Calculated properties

WRh3 in Pmmn was studied in r²SCAN, where its interband ε2 (3 eV) equals 34 and its interband ε2 (5 eV) equals 10.
Within r²SCAN, Ag3Au8In in P2/m is found to have an interband ε2 (3 eV) of 7.6 and an interband ε2 (5 eV) of 4.3.
Within r²SCAN, HfTiZnC in R3m is found to have an interband ε2 (0.5 eV) of 18, an interband ε2 (0.75 eV) of 26, an interband ε2 (1 eV) of 29, an interband ε2 (1.25 eV) of 44, an interband ε2 (1.5 eV) of 23 and an interband ε2 (2 eV) of 13.
Sn4As3 in R-3m was studied in r2SCAN+rVV10, where its interband ε2 (3 eV) equals 14 and its interband ε2 (5 eV) equals 3.8.
Within r²SCAN, LuAgPb in P-62m is found to have an interband ε2 (0.5 eV) of 23, an interband ε2 (0.75 eV) of 19, an interband ε2 (1 eV) of 21, an interband ε2 (1.25 eV) of 27, an interband ε2 (1.5 eV) of 28 and an interband ε2 (2 eV) of 22.
Within r²SCAN, Ba2Pd6InP in R-3m is found to have an interband ε2 (3 eV) of 9.2 and an interband ε2 (5 eV) of 4.6.
Within r²SCAN, LaGe3 in Cmcm is found to have an interband ε2 (3 eV) of 13 and an interband ε2 (5 eV) of 9.1.
ZrRhSn in P-62c was studied in r²SCAN, where its interband ε2 (3 eV) equals 19 and its interband ε2 (5 eV) equals 11.
Li2Pd3Ge in P-3m1 was studied in r²SCAN, where its interband ε2 (0.5 eV) equals 64, its interband ε2 (0.75 eV) equals 54, its interband ε2 (1 eV) equals 33, its interband ε2 (1.25 eV) equals 24, its interband ε2 (1.5 eV) equals 17 and its interband ε2 (2 eV) equals 12.
RuPdAl2 in P4/mmm was studied in r²SCAN, where its interband ε2 (3 eV) equals 11 and its interband ε2 (5 eV) equals 6.2.
TiW4Cr in C2/m was studied in r²SCAN, where its interband ε2 (0.5 eV) equals 71, its interband ε2 (0.75 eV) equals 51, its interband ε2 (1 eV) equals 54, its interband ε2 (1.25 eV) equals 40, its interband ε2 (1.5 eV) equals 32 and its interband ε2 (2 eV) equals 26.
Within r²SCAN, CrB-type ThPt is found to have an interband ε2 (3 eV) of 10 and an interband ε2 (5 eV) of 10.
Y6Ir2Sn in Immm was studied in r²SCAN, where its interband ε2 (0.5 eV) equals 52, its interband ε2 (0.75 eV) equals 41, its interband ε2 (1 eV) equals 29, its interband ε2 (1.25 eV) equals 28, its interband ε2 (1.5 eV) equals 23 and its interband ε2 (2 eV) equals 19.
Within r²SCAN, SrNiSi in P213 is found to have an interband ε2 (3 eV) of 6.8 and an interband ε2 (5 eV) of 5.2.
Within r²SCAN, Ca7SnGe2N2 in Cmmm is found to have an interband ε2 (3 eV) of 9.3 and an interband ε2 (5 eV) of 5.7.
Within r²SCAN, Ba3Pd7Pt2 in R-3m is found to have an interband ε2 (3 eV) of 14 and an interband ε2 (5 eV) of 6.5.
Within r²SCAN, CuBeCr4S8 in F-43m is found to have an interband ε2 (3 eV) of 9.4 and an interband ε2 (5 eV) of 6.3.
CdP3 in Pmmn was studied in r²SCAN, where its interband ε2 (0.5 eV) equals 0.00, its interband ε2 (0.75 eV) equals 0.28, its interband ε2 (1 eV) equals 0.71, its interband ε2 (1.25 eV) equals 0.79, its interband ε2 (1.5 eV) equals 0.93 and its interband ε2 (2 eV) equals 1.3.
Within r²SCAN, FeNiAs in P4/nmm is found to have an interband ε2 (0.5 eV) of 44, an interband ε2 (0.75 eV) of 29, an interband ε2 (1 eV) of 18, an interband ε2 (1.25 eV) of 15, an interband ε2 (1.5 eV) of 17 and an interband ε2 (2 eV) of 21.
Pd2AgSb2 in C2/m was studied in r²SCAN, where its interband ε2 (3 eV) equals 7.4 and its interband ε2 (5 eV) equals 6.6.
Sc6AsSe2S3 in C2/m was studied in r²SCAN, where its interband ε2 (3 eV) equals 4.0 and its interband ε2 (5 eV) equals 6.5.
Zr4Pt in I4/m was studied in r²SCAN, where its interband ε2 (0.5 eV) equals 95, its interband ε2 (0.75 eV) equals 72, its interband ε2 (1 eV) equals 49, its interband ε2 (1.25 eV) equals 35, its interband ε2 (1.5 eV) equals 33 and its interband ε2 (2 eV) equals 20.
Pd4Pt3Ga in C2/m was studied in r²SCAN, where its interband ε2 (3 eV) equals 11 and its interband ε2 (5 eV) equals 5.6.
Ta3C2 in R-3m was studied in r²SCAN, where its interband ε2 (3 eV) equals 15 and its interband ε2 (5 eV) equals 11.